DFT results

breaking of the Si-O bond in Si(OH)₃-OB(OH)₃⁻ (a model cluster for borosilicate glass) by H₂F₃⁻ in aqueous solution, extra explicit waters: 3, etchant: 1 M, mechanism: associative by ωB97M-V/SMD//B3LYP-D4 (remark: this method missed its lab check; continuum solvation is poor at so high a charge) => Gibbs energy of activation at 25 °C taken as the largest increase from the reactants or any preceding minimum 42.6 kJ mol⁻¹, log10(k_Eyring/s⁻¹) per bond at 25 °C with 1 mol/L etchant 5.3, log k2 (Eyring, per bond, k2 in M⁻¹ s⁻¹, 25 °C, infinite dilution) 6.0
rupture of the silicon–oxygen bond of the low-k organosilicate model compound Si(CH₃)F₂-OSiH₃ by the HF₂⁻ anion in an aqueous medium, extra explicit waters: 3, etchant: 1 M, mechanism: associative by ωB97M-V/C-PCM//B3LYP-D4 (remark: this method missed its lab check; the vibrations don't confirm a saddle) => Gibbs energy of activation at 25 °C taken as the largest increase from the reactants or any preceding minimum 57.4 kJ mol⁻¹, log10(k_Eyring/s⁻¹) per bond at 25 °C with 1 mol/L etchant 2.7
aqueous cleavage of the Ge-O bond of Ge(GeH3)(OH)2-OGeH3 (a cluster model of germanium's native oxide) by H2O2 (keeping its O-O bond), 3 additional explicit water molecules, 1 M etchant, associative pathway, not the lowest path found by PBE0-D3(BJ)/SMD//B3LYP-D4 (remark: this method missed its lab check) => Gibbs energy of activation at 25 °C taken as the largest increase from the reactants or any preceding minimum 80.8 kJ mol⁻¹
the aqueous cleavage of the Sn-N bond of Sn(OH)3-NHSn(OH)3 (a cluster model of the oxidised surface of a nitride of Sn) by H3PO4, 3 further explicit waters, etchant at 1 mol/L, a path on which the metal first binds the new group by ωB97M-V/SMD//B3LYP-D4 (remark: this method missed its lab check; rough, as its top isn't a saddle; the metal has fewer neighbors than in many solids, so may react far more easily than its film; the metal may hold too few waters; ωB97M-V's barriers on metals are below measured ones; forms with a further bridge, which can be much lower, were left out) => Gibbs energy of activation at 25 °C taken as the largest increase from the reactants or any preceding minimum 70.8 kJ mol⁻¹, log10(k_Eyring/s⁻¹) per bond at 25 °C with 1 mol/L etchant 0.4
Ge-Ge bond cleavage by HF in the germanium cluster model Ge(OH)F₂-GeH₃ in water, extra explicit waters: 3, etchant: 1 M, mechanism: associative by ωB97M-V/SMD//B3LYP-D4 (remark: this method missed its lab check; ωB97M-V's barriers for Ge and SiGe are far above those from measured etch rates) => Gibbs energy of activation at 25 °C taken as the largest increase from the reactants or any preceding minimum 199.2 kJ mol⁻¹, log10(k_Eyring/s⁻¹) per bond at 25 °C with 1 mol/L etchant -22.1, log k2 (Eyring, per bond, k2 in M⁻¹ s⁻¹, 25 °C, infinite dilution) -22.1
the aqueous cleavage of the Si-Si bond of SiH2F-SiH3 (a cluster model of silicon) by HF2⁻ with NH4⁺, 3 further explicit waters, etchant at 1 mol/L, its parts already together, an alternative to the lowest path found, associative path by ωB97M-V/SMD//B3LYP-D4 (remark: this method missed its lab check) => Gibbs energy of activation at 25 °C taken as the largest increase from the reactants or any preceding minimum 75.1 kJ mol⁻¹
the aqueous oxidation of the Si-H bond of Si-H on the dimer of a nine-atom cage cut from Si(100) and capped with H (a cluster model of silicon) by H2SO5, 3 further explicit waters, etchant at 1 mol/L, its parts already together, one-step oxidation by r2SCAN-D4/SMD//B3LYP-D4 (remark: this method missed its lab check; B3LYP-D4 and ωB97M-V disagree, so the saddle may be misplaced) => Gibbs energy of activation at 25 °C taken as the largest increase from the reactants or any preceding minimum 68.0 kJ mol⁻¹, decadic logarithm of the Eyring–Polanyi rate per bond in s⁻¹ at 25 °C with the pre-formed etchant complex at 1 mol dm⁻³ 0.9
Ga–N bond cleavage in GaCl₂(H₂O)-NH₂ (a cluster model of GaN) by HF in aqueous solution, explicit solvation by 3 further H2O, 1 mol dm⁻³ etchant, mechanism in which the metal first coordinates the new ligand by PBE0-D3(BJ)/SMD//B3LYP-D4 (remark: this method missed its lab check; the metal has fewer neighbors than in many solids, so may react far more easily than its film; the metal may hold too few waters; ωB97M-V's barriers on metals are below measured ones) => Gibbs energy of activation at 25 °C taken as the largest increase from the reactants or any preceding minimum 43.3 kJ mol⁻¹, log10(k_Eyring/s⁻¹) per bond at 25 °C with 1 mol/L etchant 5.2
the aqueous cleavage of the Ga-As bond of Ga(OH)2(H2O)-AsH2 (a cluster model of GaAs) by water, 3 further explicit waters, in pure water, hydrolysis by ωB97M-V/C-PCM//B3LYP-D4 (remark: this method missed its lab check; the metal has fewer neighbors than in many solids, so may react far more easily than its film; the metal may hold too few waters; ωB97M-V's barriers on metals are below measured ones) => Gibbs energy of activation at 25 °C taken as the largest increase from the reactants or any preceding minimum 90.3 kJ mol⁻¹, decadic logarithm of the Eyring–Polanyi rate per bond in s⁻¹ at 25 °C in neat water -3.0
the aqueous cleavage of the Nb-O bond of NbO(OH)2-ONbO(OH)2 (a cluster model of Nb2O5) by H2O2 (keeping its O-O bond), 3 further explicit waters, etchant at 1 mol/L, a path on which the metal first binds the new group by r2SCAN-D4/SMD//B3LYP-D4 (remark: this method missed its lab check; another path, with a much lower barrier, may be taken instead; rough, as its top isn't a saddle; the metal has fewer neighbors than in many solids, so may react far more easily than its film; the metal may hold too few waters; ωB97M-V's barriers on metals are below measured ones; forms with a further bridge, which can be much lower, were left out) => Gibbs energy of activation at 25 °C taken as the largest increase from the reactants or any preceding minimum 34.2 kJ mol⁻¹, log10(k_Eyring/s⁻¹) per bond at 25 °C with 1 mol/L etchant 6.8
Si–O bond cleavage by H₃PO₄ in the low-k organosilicate cluster model Si(CH₃)(OH)₂-OSiH₃ in aqueous solution, 1 further explicit water, etchant at 1 mol/L, associative path by ωB97M-V/C-PCM//B3LYP-D4 (remark: this method missed its lab check) => Gibbs energy of activation at 25 °C taken as the largest increase from the reactants or any preceding minimum 97.4 kJ mol⁻¹, log10(k_Eyring/s⁻¹) per bond at 25 °C with 1 mol/L etchant -4.3
cleavage of Si-C in Si(OH)F₂-CH₂SiH₃ by 2 HF (aq), cluster model of SiC or SiCO, extra explicit H2O: 3, etchant: 1 mol/L, preassociated, mechanism: associative, path: alternative to lowest found by r2SCAN-D4/SMD//B3LYP-D4 (remark: this method missed its lab check) => Gibbs energy of activation at 25 °C taken as the largest increase from the reactants or any preceding minimum 127.5 kJ mol⁻¹
Al–As bond cleavage in Al(OH)₂(H₂O)-AsH₂ (a cluster model of AlAs) by H₃PO₄ in aqueous solution, plus 3 explicit H2O, etchant conc. 1 M, proceeding directly with no adduct on a path other than the lowest found by ωB97M-V/C-PCM//B3LYP-D4 (remark: this method missed its lab check; the metal has fewer neighbors than in many solids, so may react far more easily than its film; the metal may hold too few waters; ωB97M-V's barriers on metals are below measured ones) => Gibbs energy of activation at 25 °C taken as the largest increase from the reactants or any preceding minimum 43.3 kJ mol⁻¹
acidic H₃O⁺-promoted hydrolysis of GeH(OH)₂-GeH₃ in water breaking the Ge-Ge bond (cluster model of Ge), extra explicit H2O: 3, etchant: 1 mol/L, pathway: direct, no adduct by PBE0-D3(BJ)/SMD//B3LYP-D4 (remark: this method missed its lab check; probably too high, as the hydronium must stay beside the bond; ωB97M-V's barriers for Ge and SiGe are far above those from measured etch rates) => Gibbs energy of activation at 25 °C taken as the largest increase from the reactants or any preceding minimum 187.5 kJ mol⁻¹, log10(k_Eyring/s⁻¹) per bond at 25 °C with 1 mol/L etchant -20.1
In–O bond cleavage in InF₂(H₂O)-OIn(OH)₂(H₂O) (a cluster model of In₂O₃) by HCl in aqueous solution, pathway with the new ligand coordinating to the metal first, 3 additional explicit waters, preformed etchant complex at 1 mol/L by LC-ωPBE-D3(BJ)/SMD//B3LYP-D4 (remark: this method missed its lab check; the metal has fewer neighbors than in many solids, so may react far more easily than its film; the metal may hold too few waters; ωB97M-V's barriers on metals are below measured ones; forms with a further bridge, which can be much lower, were left out) => Gibbs energy of activation at 25 °C taken as the largest increase from the reactants or any preceding minimum 35.7 kJ mol⁻¹, decadic logarithm of the Eyring–Polanyi rate per bond in s⁻¹ at 25 °C with the pre-formed etchant complex at 1 mol dm⁻³ 6.5
NH₂O⁻-induced splitting of the Si–N bond of the water-solvated silicon nitride cluster Si(NH₂)₃-N(SiH₃)₂, extra explicit waters: 3, etchant: 1 M, mechanism: associative by ωB97M-V/SMD//B3LYP-D4 (remark: this method missed its lab check; ωB97M-V's Si-N barriers are far below those from measured etch rates) => Gibbs energy of activation at 25 °C taken as the largest increase from the reactants or any preceding minimum 56.8 kJ mol⁻¹, log10(k_Eyring/s⁻¹) per bond at 25 °C with 1 mol/L etchant 2.8, log k2 (Eyring, per bond, k2 in M⁻¹ s⁻¹, 25 °C, infinite dilution) 2.8